First-principles data

Task: estimate the HSE06 result for Lu4O12Zr3 (No. 2).
Answer: electronic permittivity 4.01, refractive index 2.00, birefringence 0.048, reflectance below the gap 0.112 and electronic polarisability 28.9 Å³ per formula unit

Q: What does r2SCAN+U and HSE06 give for CaCo3O12V4 (No. 1)?
A: The electronic permittivity is 6.55, the refractive index is 2.56, the birefringence is 0.145, the reflectance below the gap is 0.192, the electronic polarisability is 30.8 Å³ per formula unit and the highest polar longitudinal frequency is 829 cm-1.

Q: What does r2SCAN give for BaRh2(P2O7)2 (P-1)?
A: The nearest neighbours (P–O) is 1.50 Å, the nearest neighbours (Rh–O) is 2.00 Å and the nearest neighbours (Ba–O) is 2.72 Å.

Q: What does r2SCAN give for AgCrMnS4 (No. 74) (calculated at 600 K) (remark: metallic, and in good metals electrons carry most of the heat; the lattice part leaves out scattering by electrons, so may be too high)?
A: The lattice thermal conductivity within one 100 nm grain (a) is 1.9 W/(m K), the lattice thermal conductivity within one 100 nm grain (b) is 2.2 W/(m K) and the lattice thermal conductivity within one 100 nm grain (c) is 2.1 W/(m K).